Calculated properties

## ordered Si0.5Ge0.25Sn0.25 (Pmm2), (001) biaxial strain, ε = +1.5%
LDA results
lowest optical phonon at the zone centre (negative if imaginary): 73.57 cm⁻¹

## Yb2CN2Cl2 (C2/m)
r²SCAN results
lowest optical phonon at the zone centre (negative if imaginary): 78.15 cm⁻¹